Within r2SCAN, AuNiSrP (P4/nmm) is found to have an E_f of -0.80 eV atom⁻¹. Pd3Sr2Si (R-3m) was studied in r2SCAN, where its K0 equals 88 GPa. Ti2MoMn (P4/mmm) was studied in r2SCAN, where its zz component of the Ti electric-field-gradient tensor in its principal axis system equals 0.57 ×10²¹ V/m², its asymmetry parameter of the electric field gradient at Ti equals 0.00, its absolute value of the nuclear quadrupole coupling constant of titanium equals 3.40 MHz, its highest nuclear quadrupole resonance frequency of titanium equals 0.728 MHz, its zz component of the Mo electric-field-gradient tensor in its principal axis system equals 2.93 ×10²¹ V/m² and its asymmetry parameter of the electric field gradient at Mo equals 0.00. Within r2SCAN+rVV10, C14H10O4Sn (P-1) is found to have a first-neighbor distance r(H–C) of 1.08 Å, a first-neighbor distance r(C–O) of 1.28 Å and a first-neighbor distance r(Sn–O) of 2.16 Å.